Computed values

formula	case	theory	remark	thermochemical threshold energy at 0 K [eV]
reaction SiBr<sub>2</sub>(g) + e⁻ → SiBr⁻(g) + Br(g)	-	r2SCAN-D4//ωB97X-D3(BJ)	not checked against measurements	2.25
gas-phase ion-pair formation e⁻ + BF3(py) → BF3⁻ + pyridine⁺ + e⁻	py: pyridine	r2SCAN-D4//ωB97X-D3(BJ)	not checked against measurements	10.25
gas-phase dissociative electron attachment e⁻ + GaMe(CF3) → Ga(CF3)⁻ + CH3	-	B2GP-PLYP-D3(BJ)//ωB97X-D3(BJ)	not checked against measurements	0.70
gas-phase DEA channel MnH(CO) + e⁻ → MnH⁻ + CO	-	r2SCAN-D4//ωB97X-D3(BJ)	not checked against measurements	0.41
reaction HfOF(g) + e⁻ → HfO(g) + F⁻(g)	-	ωB97M-V//ωB97X-D3(BJ)	not checked against measurements	2.38
reaction ZnCl<sub>2</sub>(g) + e⁻ → ZnCl⁻(g) + Cl(g)	-	PBE0-D3(BJ)//ωB97X-D3(BJ)	not checked against measurements	2.26
e + Hf(NCO)<sub>2</sub> → NCO + Hf(NCO)+ + 2e (dissociative ionization, gas phase)	-	r2SCAN-D4//ωB97X-D3(BJ)	not checked against measurements	11.99
the gas-phase dissociative electron attachment e⁻ + ZrCl3(SMe) → ZrCl3 + SMe⁻	-	PBE0-D3(BJ)//ωB97X-D3(BJ)	not checked against measurements	1.84
the gas-phase dissociative ionization e⁻ + SnClI → SnCl⁺ + I + 2 e⁻	-	PBE0-D3(BJ)//ωB97X-D3(BJ)	not checked against measurements	9.95
gas-phase dissociative ionization e⁻ + Mo(NtBu)2Cl → Mo(NtBu)Cl + NtBu⁺ (rearranged) + 2 e⁻	-	PBE0-D3(BJ)//ωB97X-D3(BJ)	not checked against measurements	10.20
gas-phase EI fragmentation pathway TiF<sub>3</sub>(NH<sub>2</sub>) + e⁻ → TiF<sub>2</sub>(NH<sub>2</sub>) + F⁺ + 2e⁻	-	r2SCAN-D4//ωB97X-D3(BJ)	not checked against measurements	23.54
ion-pair dissociation of gaseous LuCl into Lu⁺ and Cl⁻ by electron impact	-	PBE0-D3(BJ)//ωB97X-D3(BJ)	not checked against measurements	7.55
gas-phase ion-pair formation e⁻ + TiCl4(SMe2) → TiCl3(SMe2)⁺ + Cl⁻ + e⁻	-	ωB97M-V//ωB97X-D3(BJ)	not checked against measurements	6.87
gas-phase dissociative electron attachment e⁻ + Al(CH2SiMe3)Cl2 → Al(CH2SiMe3)Cl + Cl⁻	-	ωB97M-V//ωB97X-D3(BJ)	not checked against measurements	1.61
the gas-phase dissociative electron attachment e⁻ + ZnMe(dmae) → Zn(dmae) + CH3⁻	dmae: 2-dimethylaminoethoxo	PBE0-D3(BJ)//ωB97X-D3(BJ)	not checked against measurements	3.17
gas-phase dissociative ionization e⁻ + HfF2(NMe2)2 → HfF(NMe2)2⁺ + F + 2 e⁻	-	B2GP-PLYP-D3(BJ)//ωB97X-D3(BJ)	not checked against measurements	12.89
gas-phase dissociative ionization e⁻ + MoO2(NEt2) → MoO2⁺ + NEt2 + 2 e⁻	-	B2GP-PLYP-D3(BJ)//ωB97X-D3(BJ)	not checked against measurements; spin-contaminated	12.64
the gas-phase dissociative electron attachment e⁻ + SiCl(OH)3 → Si(OH)3 + Cl⁻	-	CCSD(T)//ωB97X-D3(BJ)	not checked against measurements	1.57
gas-phase dissociative ionization e⁻ + triaz → (CH3)2CHNNNC(CH3)2 + H⁺ + 2 e⁻	parent molecule: the neutral radical of the 1,3-diisopropyltriazenido ligand	B2GP-PLYP-D3(BJ)//ωB97X-D3(BJ)	not checked against measurements	14.90
gas-phase CO⁺ formation via e⁻ + RuF(CO)<sub>2</sub> → RuF(CO) + CO⁺ + 2e⁻	-	r2SCAN-D4//ωB97X-D3(BJ)	not checked against measurements	16.48
Cl-atom loss on electron ionization of gaseous NF<sub>2</sub>Cl (products: NF<sub>2</sub>⁺ + Cl + 2 e⁻)	-	CCSD(T)//ωB97X-D3(BJ)	not checked against measurements	13.04
the gas-phase dissociative ionization e⁻ + SnBrI → SnBr⁺ + I + 2 e⁻	-	r2SCAN-D4//ωB97X-D3(BJ)	not checked against measurements	9.89
the gas-phase ion-pair formation e⁻ + TeF2 → TeF⁺ + F⁻ + e⁻	-	PBE0-D3(BJ)//ωB97X-D3(BJ)	not checked against measurements	9.48
gas-phase EI fragmentation pathway MoOS + e⁻ → MoS + O⁺ + 2e⁻	-	PBE0-D3(BJ)//ωB97X-D3(BJ)	not checked against measurements	19.87